Calculated properties

Task: estimate the ωB97M-V/SMD//B3LYP-D4 result for the aqueous cleavage of the Si-O bond of Si(OH)-O at a corner of the cage Si4O6, whose other corners bear H (a cluster model of SiO2) by H3PO4 (3 further explicit waters, etchant at 1 mol/L, associative path) (remark: this method missed its lab check; the change with temperature is unreliable).
Answer: activation free energy at 80 °C (largest rise from the reactants or any earlier minimum) 70.5 kJ/mol, base-10 logarithm of the per-bond Eyring rate in s⁻¹ at 80 °C and an etchant concentration of 1 mol L⁻¹ 2.4, activation free energy at 160 °C (largest rise from the reactants or any earlier minimum) 88.5 kJ/mol and base-10 logarithm of the per-bond Eyring rate in s⁻¹ at 160 °C and an etchant concentration of 1 mol L⁻¹ 2.3

Q: What does r2SCAN on HSE06 geometries give for substitutional tin adjacent to substitutional oxygen in C in Fd-3m, cubic (charge +1, spin 1/2, about Cs symmetry, nucleus: C with 4 C at 1.49 to 1.55 Å, 1.49 Å from the atom with the most spin, mean of 2 alike) (remark: in a test radical the isotropic part was over 25% off the all-electron value)?
A: The isotropic ¹³C hyperfine coupling constant is -23.8 MHz and the ¹³C anisotropic hyperfine parameter b (A∥ = a + 2b) is 2.02 MHz.